First-principles data

PuCu₆Al₆ (No. 71) by DFT-r2SCAN -> calculated band gap with spin-orbit coupling 0.00 eV
SrCaAu₂As₂ (No. 164) by DFT-HSE06 -> calculated band gap with spin-orbit coupling 0.00 eV
Sr₃Re₂O₉ (No. 166) by DFT-HSE06 -> calculated band gap with spin-orbit coupling 0.00 eV
VRu₂Ir (No. 44) by DFT-r2SCAN -> calculated band gap with spin-orbit coupling 0.00 eV
AuSn₂Bi (No. 160) by r2SCAN+rVV10 -> calculated band gap with spin-orbit coupling 0.00 eV
Sn₆As₂Te₃Se (No. 12) by DFT-HSE06 -> calculated band gap with spin-orbit coupling 0.00 eV
NiPt₂Zn₃ (No. 164) by DFT-r2SCAN -> calculated band gap with spin-orbit coupling 0.00 eV
MgNi₂Sn (No. 194) by DFT-r2SCAN -> calculated band gap with spin-orbit coupling 0.00 eV
UIrPt₄ (No. 216) by DFT-r2SCAN -> calculated band gap with spin-orbit coupling 0.00 eV; vs experimental value: band gap = 0 eV (AuBe5 type, a metal, no gap)
K₃U₃VSe₈ (No. 166) by r2SCAN+rVV10 -> calculated band gap with spin-orbit coupling 0.00 eV
YIr2In5 (Immm) by DFT-r2SCAN -> calculated band gap with spin-orbit coupling 0.00 eV
SnNbSe₂ (No. 194) by DFT-r2SCAN -> calculated band gap with spin-orbit coupling 0.00 eV